compound, symmetry, case, theory, remark, result
ordered InAs0.25P0.75, No. 215, "Ta interstitial defect, an ordered alloy", r²SCAN+rVV10 with HSE06 band edges + a hydrogenic model with r²SCAN's band mass, "a lower state may be missing; spin-orbit coupling matters here, and is left out; less sure for a partly filled d or f shell", (0/+) donor level above the valence band 1.14 eV; (0/+) donor level below the conduction band 0.01 eV
CsCl-type IrAl(110) / Ta-terminated rock-salt TaN(111) (7 atomic planes) / CsCl-type IrAl(110) junction, -, "listed from the bottom up, matched at 8:12:8 surface cells, strained by up to 3.2%, each crystal's close-packed rows turned from the last one's by 7° then 7°", r²SCAN + Landauer transport, this method missed its lab check on sharp joins of pure metals; an idealized interface; a layer is distorted or partly rebuilt, area-specific resistance 26.7 fΩ m²; mean electron reflectivity 88.6 %; Landauer conductance per unit area 0.03321 ×10¹⁵ S/m²
clean amorphous InGaZnO4, -, "C atom (in C6H15InN; bonded to 2 H, C and In) of reacted (3-dimethylaminopropyl)dimethylindium (split into C6H15InN (on O) and CH3 (on In)), coverage 0.86 per nm²", HSE06 ΔSCF on r²SCAN+rVV10 geometries, "not checked against measurements; one small patch, and a learned potential made the glass; other products may be lower", "core-level C 1s binding-energy shift (relative to C bonded to 2 H, C and In in gaseous InMe2(dmp)) 0.87 eV"
gaseous MoCpH(CO), -, name: carbonyl(cyclopentadienyl)hydridomolybdenum, r²SCAN-D4//ωB97X-D3(BJ), not checked against measurements, ionisation energy (vertical) 6.84 eV; adiabatic ionization energy 6.72 eV; vertical first electron affinity 1.09 eV
wurtzite GaN, P63mc, "B on Ga's site next to a vacancy of Ga, charge -3, C1 symmetry, local vibrational mode: the 2nd highest of 6 found about its light atoms, in a phonon gap", PBEsol at r²SCAN's lattice, "its lab check passed, but had no case like this; the defect has a further local mode, which wasn't calculated; further local modes may be missing", harmonic wavenumber ν̃ 481 cm-1
"Mg-Hf codoped zincblende GaN with 4.17% and 4.17% of the cations replaced, respectively", -, "stress-free, one quasi-random Ga44Mg2Hf2N48 cell", r²SCAN+rVV10, -, cell volume divided by the number of cation sites 23.03 Å^3
BaAg2Sn2, No. 139, r2SCAN structure, r²SCAN with spin–orbit coupling, -, "resistivity–mean free path product for transport along a, constant-λ approximation 19.2 ×10⁻¹⁶ Ω m²; product of bulk resistivity and electron mean free path for current along c, with constant mean free path 13.7 ×10⁻¹⁶ Ω m²; resistivity-mean free path product ρλ in the constant-λ approximation (from the orientationally averaged conductivity) 16.9 ×10⁻¹⁶ Ω m²"
gaseous Ir(NH2)2⁻, -, "singlet, anion of: diamidoiridium", B2GP-PLYP-D3(BJ)//ωB97X-D3(BJ), spin-contaminated, ΔE(singlet → triplet) excluding zero-point energy 0.35 eV
CH2CNHCH2(ads) → CH2CNHCH(ads) + H(ads) on CoSi(100) with mixed Co/Si termination, -, -, harmonic transition-state theory on r²SCAN+rVV10//rev-vdW-DF2, the same calculation in rev-vdW-DF2 missed its lab check on barriers; the slab's lower magnetic state isn't used, "base-10 logarithm of the forward reaction rate constant in s⁻¹ at 200 °C 10.4; base-10 logarithm of the forward reaction rate constant in s⁻¹ at 300 °C 10.9; base-10 logarithm of the forward reaction rate constant in s⁻¹ at 400 °C 11.2; 300 °C reverse rate constant per site at unit coverages, log10(k/s⁻¹) 10.1"
α-cristobalite SiO2(101) surface with 4.9 single silanol groups per nm², -, "C atom (bonded to 3 H and C; 2.3 Å above the adsorbate-free surface's top heavy atom) of intact adsorbed InEt3, coverage 0.61 per nm²", HSE06 ΔSCF on r²SCAN+rVV10 geometries, "its lab check passed, but had no case like this", binding energy E_b of the carbon 1s level with respect to the vacuum level of the surface without adsorbates (calibrated to one measured line) 289.99 eV
gas-phase reaction Si3H8 → Si(SiH3)2 + H2, -, -, r²SCAN-D4//PBE0-D3(BJ), the same calculation in ωB97M-V missed its lab check; the saddle lies below the separated products, single-step barrier height in enthalpy at 298 K 188.6 kJ/mol
formation of neutral [CeF2(OH)(H2O)3] from [CeF2(H2O)6]⁺ in aqueous solution with release of H⁺ and 2 H2O, -, -, ωB97M-V/SMD//B3LYP-D4 with 12 explicit outer waters, this method missed its lab check; the method's mean absolute error on like measurements is 1.6 log units, acid dissociation exponent at 25 °C 16.3; standard reaction Gibbs energy at 25 °C 92.9 kJ/mol
cubic indium oxide, -, "Ni-on-In substitution, S6-symmetric In site, charge +1, no free-carrier scattering, 1e20 defects/cm³", r²SCAN + T-matrix and Boltzmann transport, this method missed its lab check on dopants that give free carriers; the change in the bonds probably reaches beyond the atoms calculated, lattice thermal conductivity κ_L at 300 K in the mass-only approximation for defect scattering 13.1 W/mK
clean Ru(0001) vs. amorphous Ta2O5 with 4.7 OH/nm², -, "initial uptake of tricarbonyl(trimethylenemethane)ruthenium after the inhibitor (dimethylamino)trimethylsilane (100 Pa; a full layer wherever it stays), precursor at 10 Pa", transition-state theory on r²SCAN+rVV10 (no better than guessing on published processes), "this method missed its lab check on sticking probabilities; first steps on ideal surfaces, not a film's selectivity; one patch of a glass that a learned potential made; the slab has a lower form; this approach missed its lab check on selectivity; uptake on Ru(0001) is rough", log10 of the uptake rate ratio of Ru(0001) to Ta2O5 at 150 °C 55.4
an N vacancy near the interface of SiO2 on Si3N4, -, 1.1 Å into the amorphous SiO2 from interface 1, HSE06, one site in one model; shallow levels aren't counted; the defect moves or rebonds away from this site; probably a metastable form, stable charge state at the VBM of amorphous Si3N4 1 e; stable charge q with the Fermi energy at the amorphous Si3N4 conduction-band edge -1 e
perovskite-phase SrTiO3 with Hf occupying 1 of the Ti sites in 4 formula units, -, "(001) film at +1% biaxial strain, space group P1, pseudocubic axes a ≤ b, single domain at 0 K and fixed strain", r²SCAN+rVV10 with PBEsol's Born charges and ε∞, "this method missed its lab check; for one orientation of the dopants; seems to include a switch that may be irreversible; the cell is polar, so this may be a frozen ferroelectric's response; omits the quantum motion that keeps real SrTiO3 non-polar", "relative permittivity normal to the film between −1 and +1 MV/cm 168; field-induced polarization perpendicular to the film at 1 MV/cm, for the stiffer field polarity 4.29 μC/cm²; out-of-plane energy storage density at 1 MV/cm (stiffer polarity) 2.09 J/cm³"
borophosphosilicate glass with three B and two P to 14 Si (modelled as Si28B6P4O75), -, "reaction B-O + NH3 → B-NH2 + H-O of one molecule with one B-O bond, at one 1.36 Å bond picked as typical, with the attacked B bonded to 3 O, and the leaving O to 1 B and 1 Si at an angle of 127° to the bond", PBE0-D3(BJ) on r²SCAN+rVV10 geometries, "barely checked against measurements; the glass is a bond-switching model; probably about 0.2 eV too low, to judge by coupled cluster on molecules", ΔE‡ (relative to the separated gas molecule and glass) 0.95 eV; activation energy relative to the molecule's lowest-energy state next to the bond 1.77 eV
aqueous-phase scission of the silicon–oxygen bond in SiF3-OSi(OH)3 (a molecular model for SiO2) by the F⁻ ion, -, "3 further explicit waters, etchant at 1 mol/L, associative path", DLPNO-CCSD(T)/CBS//B3LYP-D4 plus ωB97M-V/SMD solvation, this method missed its lab check; the change with temperature is unreliable, log10(k_Eyring/s⁻¹) per bond at 80 °C with 1 mol/L etchant 4.1
reaction Rh(hfac)(CO)2* → Rh(hfac)(CO)* + CO* on Rh(111), -, hfac: hexafluoroacetylacetonate, harmonic transition-state theory on rev-vdW-DF2, this method missed its lab check on barriers, "base-10 logarithm of the forward reaction rate constant in s⁻¹ at 200 °C 9.3; base-10 logarithm of the forward reaction rate constant in s⁻¹ at 300 °C 10.0; base-10 logarithm of the forward reaction rate constant in s⁻¹ at 400 °C 10.6; 300 °C reverse rate constant per site at unit coverages, log10(k/s⁻¹) 10.4; log10 of the fraction of gas-phase collisions with the surface that lead to reaction at 300 °C 0.0"
"capacitor stack at 0 V (film: wurtzite Al0.67Sc0.33N (0001), both electrodes: B-terminated TiB2 (0001))", -, "8 cation planes thick, ordered alloy with zigzag chains of the rarer cation, AlB2-type TiB2 strained to fit the film, abrupt single-domain model", r²SCAN+rVV10, not checked against measurements; the electrode is strained by up to 6.8%; an electrode reconstructed, "out-of-plane zero-field polarization of the structure at the film center, relative to the layered hexagonal phase 114.4 μC/cm²; electric flux density D at mid-thickness of the film 118.6 μC/cm²; ε_zz at the film center (relative to bulk at the same in-plane lattice) 1.0 %"
"N-doped Nb(110) (one substitutional dopant, site 2.2 Å below the surface)", -, N relaxes off the site, rev-vdW-DF2, "this method missed its lab check on pure metals; metastable, as a structure with a displaced host atom lies over 1 eV lower", ΔE for host + NH3(g) → host with N in place of one Nb + 3/2 H2(g) + Nb(s) 0.94 eV; ΔE_seg (this site minus the equivalent site at 4.6 Å depth) 0.23 eV
SiCl3N(C(CH3)(NCH3))(CH3) on Si-terminated NiSi2(111), -, -, r²SCAN+rVV10//rev-vdW-DF2, "the same calculation in rev-vdW-DF2 missed its lab check; a lower, chelated state may have been missed", "adsorption energy (negative values indicate binding) -0.73 eV; formation energy referenced to gas-phase CH4, NH3, SiH4, HCl and H2 1.21 eV"
reaction of Co(acac)2* with O* to form Co(CH3C(O)CHC(CH2)O)(acac)* and OH* on the Co(0001) surface, -, acac: acetylacetonate, optB88-vdW//rev-vdW-DF2, "the same calculation in rev-vdW-DF2 missed its lab check; the barrier may be too low, as DFT didn't follow the whole path", energy barrier measured from the isolated adsorbed reactants 0.84 eV
cubic diamond (carbon), -, "substitutional Cu, charge -2, spin 1/2, about Cs symmetry, nucleus: C with 3 C at 1.49 to 1.50 Å and 1 Cu at 1.79 Å, 1.79 Å from the atom with the most spin", HSE06, -, isotropic ¹³C hyperfine coupling constant 92.1 MHz; ¹³C anisotropic hyperfine parameter b (A∥ = a + 2b) 34.2 MHz; atomic spin population (Voronoi partitioning) 0.277 electrons; spin-up minus spin-down s occupation in the atom's PAW sphere 0.018 electrons; p-orbital spin population in the atom's PAW sphere 0.181 electrons